Calculations on AgBi₄Te₇ in #164 with r²SCAN+rVV10 yield an electric field gradient Vzz at Ag of 0.96 ×10²¹ V/m² and a silver electric field gradient (EFG) asymmetry parameter of 0.00.
Calculations on CoPt₆Cu in #123 with r2SCAN meta-GGA yield an electric field gradient Vzz at Co of -0.74 ×10²¹ V/m², a cobalt electric field gradient (EFG) asymmetry parameter of 0.13, a magnitude of e²qQ/h at the Co site of 7.56 MHz and a max. NQR freq. (Co) of 1.62 MHz.
With r2SCAN meta-GGA, we obtain for NdBe₁₃ in #226 an electric field gradient Vzz at Nd of 0.00 ×10²¹ V/m².
Calculations on Sc3RuAl2 in P4/mmm with r2SCAN meta-GGA yield an electric field gradient Vzz at Ru of 1.80 ×10²¹ V/m², a ruthenium electric field gradient (EFG) asymmetry parameter of 0.00, a magnitude of e²qQ/h at the Ru site of 20.0 MHz, a max. NQR freq. (Ru) of 6.00 MHz, an electric field gradient Vzz at Al of -0.42 ×10²¹ V/m² and an aluminum electric field gradient (EFG) asymmetry parameter of 0.00.
Calculations on Th₂OsI₂ in #166 with r²SCAN+rVV10 yield an electric field gradient Vzz at Th of -17.5 ×10²¹ V/m², a thorium electric field gradient (EFG) asymmetry parameter of 0.00, a magnitude of e²qQ/h at the Th site of 1312 MHz, a max. NQR freq. (Th) of 394 MHz, an electric field gradient Vzz at I of 5.69 ×10²¹ V/m² and an iodine electric field gradient (EFG) asymmetry parameter of 0.00.
With r²SCAN+rVV10, we obtain for K₂Sc₂SnSe₆ in #12 an electric field gradient Vzz at K of -1.86 ×10²¹ V/m², a potassium electric field gradient (EFG) asymmetry parameter of 0.03, a magnitude of e²qQ/h at the K site of 2.72 MHz, a max. NQR freq. (K) of 1.36 MHz, an electric field gradient Vzz at Sc of -0.19 ×10²¹ V/m² and a scandium electric field gradient (EFG) asymmetry parameter of 0.63.
Calculations on BaLaNi₄Si₂ in #187 with r2SCAN meta-GGA yield an electric field gradient Vzz at Ba of -24.8 ×10²¹ V/m², a barium electric field gradient (EFG) asymmetry parameter of 0.00, a magnitude of e²qQ/h at the Ba site of 142 MHz, a max. NQR freq. (Ba) of 70.8 MHz, an electric field gradient Vzz at La of -17.5 ×10²¹ V/m² and a lanthanum electric field gradient (EFG) asymmetry parameter of 0.00.
With r²SCAN+U+rVV10, we obtain for KSrCoBr₅ in #15 an electric field gradient Vzz at K of 1.87 ×10²¹ V/m², a potassium electric field gradient (EFG) asymmetry parameter of 0.56, a magnitude of e²qQ/h at the K site of 2.73 MHz, a max. NQR freq. (K) of 1.44 MHz, an electric field gradient Vzz at Sr of -5.55 ×10²¹ V/m² and a strontium electric field gradient (EFG) asymmetry parameter of 0.24.